Computed values

| formula | functional | remark | log10 of the forward rate constant in site⁻¹ s⁻¹ at 200 °C and unit coverages | log10 of the forward rate constant in site⁻¹ s⁻¹ at 300 °C and unit coverages | log10 of the forward rate constant in site⁻¹ s⁻¹ at 400 °C and unit coverages | log10 of the reverse rate coefficient in s⁻¹ per surface site at 300 °C, for unit coverages of the reacting species |
|---|---|---|---|---|---|---|
| reaction step from MoO2Br2* and BH2* to MoO2Br* and BH2Br* on the Mo(110) facet | harmonic transition-state theory on r2SCAN+rVV10//rev-vdW-DF2 | the same calculation in rev-vdW-DF2 missed its lab check on barriers | 0.9 | 3.0 | 4.5 | 11.6 |
| CH2C(C)CH* + O* -> CH2C(C)C* + OH* on Ru (0001) | harmonic transition-state theory on r2SCAN+rVV10//rev-vdW-DF2 | the same calculation in rev-vdW-DF2 missed its lab check on barriers | -5.8 | -2.5 | -0.1 | 5.0 |